DFT results

Compound & Symmetry & System & Method & Remark & Lowest principal value of the force dipole tensor at defect charge q = +3, Fermi level at the top of the valence band (positive when it dilates the crystal) [eV] & Intermediate principal value of the elastic dipole tensor (positive = expansive) for charge state +3, Fermi level at the VBM [eV] & Largest eigenvalue of the defect force-dipole tensor at charge +3, with the Fermi level at the valence band edge (positive when the defect expands the lattice) [eV] \\
\hline
rutile SnO2 & P42/mnm & interstitial vanadium (V, which isn't a vacancy), in the lowest form on its migration path & r2SCAN & the supercell may bias an open shell's anisotropy; not checked against measurements & 7.6 & 9.5 & 19.1 \\